DFT results

[PBE+D3(BJ)] ZnMgCl4 [C2/m]: bulk modulus = 23 GPa
[SevenNet-l3i5 (machine-learned potential)] SiGe3N4O2 [P1]: bulk modulus = 92 GPa